* Ba3In2Sn9 (Immm): r2SCAN EFG Vzz (In) 7.11 ×10²¹ V/m², EFG asymmetry (In) 0.18, unsigned quadrupole coupling constant (QCC) of In 133 MHz, In NQR frequency ν_NQR (highest line) 22.1 MHz
* Pt5CdGe (P4/mmm): r2SCAN ε2 at 0.5 eV excluding the intraband (Drude) term 54, ε2 at 0.75 eV excluding the intraband (Drude) term 46, ε2 at 1 eV excluding the intraband (Drude) term 32, ε2 at 1.25 eV excluding the intraband (Drude) term 36, ε2 at 1.5 eV excluding the intraband (Drude) term 27, ε2 at 2 eV excluding the intraband (Drude) term 26
* Cs2LiVSe4 (Fddd): r2SCAN+rVV10 shifted to the HSE06 gap computed absorption onset energy minus bandgap 0.09 eV, threshold energy for direct absorption of 10 per micrometer 2.39 eV, direct absorption coefficient at 589 nm 0.64 per μm, photovoltaic efficiency limit of a 0.5 μm film from direct optical transitions 19.2 %
* Co3IrPt4 (Pmma): r2SCAN number of electrons in occupied 3d states per Co atom 7.6, centroid of the occupied Co 3d PDOS (EF = 0) -2.92 eV, number of electrons in occupied 5d states per Ir atom 8.0, centroid of the occupied Ir 5d PDOS (EF = 0) -3.52 eV, number of electrons in occupied 5d states per Pt atom 9.0, centroid of the occupied Pt 5d PDOS (EF = 0) -3.95 eV
* RhCuAg (P4/nmm): r2SCAN number of electrons in occupied 4d states per Rh atom 8.3, centroid of the occupied Rh 4d PDOS (EF = 0) -2.89 eV, number of electrons in occupied 3d states per Cu atom 9.8, centroid of the occupied Cu 3d PDOS (EF = 0) -2.53 eV, number of electrons in occupied 4d states per Ag atom 9.9, centroid of the occupied Ag 4d PDOS (EF = 0) -4.97 eV
* Ra2UPuO6 (Fm-3m): r2SCAN+U splitting between the top valence band and the next same-spin band 0.04 eV, ΔE to VB top of opposite spin 2.90 eV
* rhombohedral K2Sn2O3 (R-3m): r2SCAN NN Sn–O separation 2.04 Å, NN K–O separation 2.94 Å
* BiSnTe2 (Cmcm): r2SCAN+rVV10 R at λ = 450 nm 70 %, R at λ = 550 nm 72 %, R at λ = 633 nm 66 %, R at λ = 650 nm 65 %